Computed values

bare cubic TaN(100), distorted, reaction SiMe2(NMe2)2 → C6H17N2Si* + H* (by C-H scission, with the H going to the surface's N; SiMe2(NMe2)2 = bis(dimethylamino)dimethylsilane), simulation cell cross-section 1.54 nm² by RPBE//r²SCAN+rVV10 (remark: r2SCAN+rVV10 missed its lab check on barriers; a structure isn't fully relaxed; its electronic state is in doubt; the ideal slab's distortion is peculiar to this cell) -> barrier height measured from the adsorbed state 0.93 eV, transition-state energy relative to the separated reactants 1.30 eV
a-HfO2 with a surface OH coverage of 6.7 per nm², reaction C2H5S2* + H* → ethanedithiol at a full inhibitor layer of 1,2-ethanedithiol (bound by ethanedithiol + OH* → C2H5S2* + H2O; 3.3 per nm²), simulation cell cross-section 1.19 nm² by optB88-vdW//r²SCAN+rVV10 (remark: r2SCAN+rVV10 missed its lab check on layers' densities and losses; one patch of a glass that a learned potential made) -> activation energy (E_act) 0.75 eV, energy of reaction to the adsorbed products 0.51 eV, reaction energy to the separated products 1.76 eV, E_des of the gaseous product 1.24 eV
a-SiO2 with a surface OH coverage of 4.1 per nm², reaction O-H* + MoO2Cl2 → O-MoO2Cl* + HCl at a full inhibitor layer of (dimethylamino)dimethyl(3,3,3-trifluoropropyl)silane (bound by SiMe2(C2H4CF3)(NMe2) + H* → SiC5H10F3* + C2H7N; 2.1 per nm²), less one molecule per cell,, supercell area 1.45 nm², p_gas = 10 Pa by transition-state theory on ωB97M-V//r²SCAN+rVV10 (remark: not checked against measurements; one patch of a glass that a learned potential made; the slab has a lower form; with estimated vibrations) -> Arrhenius activation energy referenced to the adsorbed state at 400 °C 0.95 eV, log10[k(400 °C)/s⁻¹] for the adsorbed precursor state reacting 6.1, log k_b (base 10, backward reaction, s⁻¹) at 400 °C 10.1, base-10 logarithm of the reactive sticking coefficient, 400 °C -6.9
hydroxylated rutile-type SnO2(110) with 4.7 μ1-OH and 4.7 μ2-OH per nm², reaction O-[C3H9Si]* + Ru(EtCp)2 → O-Ru(EtCp)* + [C3H9Si]EtCp (Ru(EtCp)2 = bis(ethylcyclopentadienyl)ruthenium) at a full inhibitor layer of (dimethylamino)trimethylsilane (bound by SiMe3(NMe2) + H* → SiC3H9* + C2H7N; 2.3 per nm²), supercell area 1.29 nm², p_gas = 10 Pa by transition-state theory on HSE06-D3(BJ)//r²SCAN+rVV10 (remark: not checked against measurements; from a constrained structure, not a true saddle; sensitive to the slab's thickness; the final products' energy is unknown; with estimated vibrations) -> log10(net TOF / s⁻¹) at 150 °C, without competing reactions -68.3, log10(net TOF / s⁻¹) at 250 °C, without competing reactions -55.2, log10(net TOF / s⁻¹) at 350 °C, without competing reactions -46.4
hydroxylated monoclinic ZrO2(-111), with 4.5 bridging OH per nm², carrying the product of O-H* + Ru(EtCp)(dmpd) → O-Ru(EtCp)* + Hdmpd, reaction Ru(EtCp)* + H2 → RuH(EtCp)* + H* (with that H on an atom that held the fragment), simulation cell cross-section 1.33 nm² by r²SCAN+rVV10 (remark: not checked against measurements; a barrierless path may exist; includes a rearrangement of the surface; the adsorbed and transition states count from slightly different forms of the surface; the reference surface relaxed to a lower form; the surface rearranged as it relaxed) -> barrier height measured from the adsorbed state 0.36 eV
bare TiN(100), Mo(CO)6 adsorbed on a full inhibitor layer of ethanol (bound by EtOH → C2H5O* + ½ H2; 6.7 per nm²), 1.78 nm² cell, gas at 10 Pa by transition-state theory on r²SCAN+rVV10 (remark: not checked against measurements; its electronic state is in doubt; with estimated vibrations) -> log10 θ_eq of the intact molecule at 250 °C, neglecting reactions -10.0
Cu2O(100) with 5.6 bridging OH per nm² (a model of copper's native oxide), carrying the product of O-H* + Mo(NtBu)2(NMe2)2 → O-Mo(NtBu)2(NMe2)* + HNMe2, reaction Mo(NtBu)2(NMe2)* + H2 → MoH(NtBu)(NHtBu)(NMe2)*, 1.43 nm² cell by r²SCAN+rVV10 (remark: not checked against measurements) -> reaction energy with the products still adsorbed, referenced to the separated reactants 0.17 eV
bare W(110), reaction HfCp(NMe2)3 → Hf(C5H5)(NMe2)2* + NMe2* (HfCp(NMe2)3 = (cyclopentadienyl)tris(dimethylamido)hafnium) at a full inhibitor layer of butyltrihydroxysilane (bound by Si(nBu)(OH)3 → SiC4H11O3* + ½ H2; 5.4 per nm²), 1.48 nm² cell, gas at 10 Pa by transition-state theory on r²SCAN+rVV10 (remark: not checked against measurements; a surface atom is drawn up, over an unknown barrier; from a constrained structure, not a true saddle; with estimated vibrations) -> lg(A/s⁻¹) for the forward reaction of the adsorbed reactant, T = 250 °C 8.2, log10[k(250 °C)/s⁻¹] for the adsorbed precursor state reacting -99.6
amorphous Al2O3 with 7.2 OH per nm², reaction O-H* + Si3H8 → O-SiH2(SiH3)* + SiH4, 1.11 nm² cell, gas at 10 Pa by transition-state theory on HSE06-D3(BJ)//r²SCAN+rVV10 (remark: r2SCAN+rVV10 missed its lab check on sticking probabilities; includes a surface proton's move; one patch of a glass that a learned potential made; other bonds change too; the slab has a lower form; with estimated vibrations) -> Arrhenius activation energy referenced to the adsorbed state at 250 °C 0.97 eV
amorphous Si3N4 functionalized with fluorine at 4.3 atoms/nm² and NH at 4.3 groups/nm², reaction N-H* + Hf(OtBu)4 → N-Hf(OtBu)3* + tBuOH (Hf(OtBu)4 = tetrakis(tert-butoxo)hafnium), simulation cell cross-section 1.16 nm² by ωB97M-V//r²SCAN+rVV10 (remark: not checked against measurements; its edge-sharing tetrahedra may be unusually reactive; one patch of a glass that a learned potential made; the slab has a lower form) -> reaction energy with the products still adsorbed, referenced to the separated reactants -1.47 eV, overall reaction energy, separated reactants to separated products -0.56 eV, E_des of the gaseous product 0.91 eV
bare CoSi2(111) slab with a Si-Co-Si top trilayer, reaction MoO2Cl2 → MoO2Cl* + Cl* at a full inhibitor layer of aniline (bound by aniline → C6H6N* + H*; 3.6 per nm²), supercell area 1.10 nm², p_gas = 10 Pa by transition-state theory on rev-vdW-DF2//r²SCAN+rVV10 (remark: not checked against measurements; from a constrained structure, not a true saddle; the inhibitors move aside, over an unknown barrier; the top may be a constrained point on the way into the layer; with estimated vibrations) -> Arrhenius activation energy referenced to the adsorbed state at 400 °C 0.92 eV, log10[k(400 °C)/s⁻¹] for the adsorbed precursor state reacting 5.3, log k_b (base 10, backward reaction, s⁻¹) at 400 °C 0.8, base-10 logarithm of the reactive sticking coefficient, 400 °C -9.2
clean (111) surface of platinum, reaction Hf(NMe2)4 → Hf(NMe2)3* + NMe2* (Hf(NMe2)4 = tetrakis(dimethylamido)hafnium) at a full inhibitor layer of pyridine (bound by pyridine → C5H4N* + ½ H2; 4.2 per nm²), less one molecule per cell,, supercell area 1.67 nm², p_gas = 10 Pa by transition-state theory on rev-vdW-DF2//r²SCAN+rVV10 (remark: not checked against measurements; from a constrained structure, not a true saddle; the product can fall back, so it assumes a further step that takes 1 s; with estimated vibrations) -> log10(net TOF / s⁻¹) at 150 °C, without competing reactions -32.3, log10(net TOF / s⁻¹) at 250 °C, without competing reactions -29.6, log10(net TOF / s⁻¹) at 350 °C, without competing reactions -27.8